Simulation summary

According to r2SCAN+rVV10 with HSE06 band edges, interstitial Cr in ZnTe (space group F-43m) (in the growth that favours it most) has a formation energy in the +3 charge state with the Fermi level at the valence band maximum of 1.11 eV, a formation energy in the +2 charge state with the Fermi level at the valence band maximum of 0.43 eV and a formation energy in the +1 charge state with the Fermi level at the valence band maximum of 0.63 eV.
At the DFT (r2SCAN) level, the (010) surface of BaCaAg (space group P21/c) (ending in Ag over Ba) shows an average surface stress (f$_{xx}$ + f$_{yy}$)/2 (positive in tension) of 0.0 N/m.
At the r2SCAN with HSE06 band edges level, interstitial Li (Li$_\text{i}$) in beta-Li$_3$TaO$_4$ (space group C2/c, #15) (growth conditions most conducive to defect formation) shows a defect formation energy E^f for a mid-gap Fermi level of -0.22 eV.
According to DFT (r2SCAN), a (001)-oriented surface of K$_3$CaHP$_2$O$_8$ (space group C2/m, #12) (terminated by half a plane of KH, with O beneath) has an E − E$_{VBM}$ of occupied surface states of 0.49 eV and an average surface stress (f$_{xx}$ + f$_{yy}$)/2 (positive in tension) of 0.2 N/m.
According to DFT (r2SCAN), a neutral vacant B site (VB) in Fe$_5$Si$_2$B (space group I4/mcm, #140) (B-rich growth conditions) has a defect formation enthalpy ΔH$_f$ of 1.3 eV.
According to DFT (r2SCAN), a neutral F vacancy in RbZnBe3F9 (space group P-6c2) (site 12l at 0.08 0.42 0.12, F-rich) has a formation energy before relaxation of 6.89 eV and a change in net magnetisation of 1 Bohr magnetons.
At the hybrid DFT (HSE06) level, a (001)-oriented surface of CuV$_3$O$_8$ (space group P$\bar{1}$, #2) (O-terminated, with O and V beneath, from the bulk band edges) shows an ionisation energy of 8.6 eV.
At the hybrid DFT (HSE06) level, F replacing O (FO) in CaGeSiO$_5$ (space group C2/c, #15) (4e Wyckoff site, (x, y, z) = (0, 0.07, 0.25)) shows a (+1/-1) thermodynamic transition level above the valence band edge of 4.70 eV and a (+1/-1) thermodynamic transition level below the conduction band edge of 1.03 eV.
At the DD-RSH-CAM level, a vacant vanadium site (Va$_\text{V}$) in SrSnV$_2$O$_8$ (space group C2/c, #15) shows a (-4/-5) thermodynamic transition level above the valence band edge of 5.36 eV and a (-4/-5) thermodynamic transition level below the conduction band edge of 1.53 eV.
At the DFT (r2SCAN) level, a (110)-oriented surface of ScAlN$_2$ (space group Pmc2$_1$, #26) (ScAlN$_2$-terminated, with ScAlN$_2$ beneath) shows a change in distance of the outermost Al atoms from the slab midplane on relaxation of -0.40 Å and a change in distance of the outermost Sc atoms from the slab midplane on relaxation of 0.03 Å.
At the r2SCAN+U level, the (112) surface of MnSc2TeO8 (space group Cmmm) (ending in 4 O over MnSc2Te, from the bulk band edges) shows an electron affinity of 5.8 eV.
According to r2SCAN with HSE06 band edges, Li replacing Sr (LiSr) in tetragonal SrHfO$_3$ (space group I4/mcm, #140) (remark: The perfect crystal gains by a distortion that a defect or a carrier set off in another calculation, so it is probably unstable at 0 K, and these numbers are for the undistorted form) has a no. of unpaired electrons for defect charge +1 of 0.00, a no. of unpaired electrons for defect charge 0 of 1 and a no. of unpaired electrons for defect charge -1 of 0.00.